Computed values

crystal, space group, theory, remark, largest lasting moment of a d shell in the paramagnet [μB], largest instantaneous moment of a d shell [μB], mass enhancement of the quasiparticles
Sn2InFe3, P6/mmm, PBEsol+DMFT, not the ground state, 1.508, 2.151, 3.846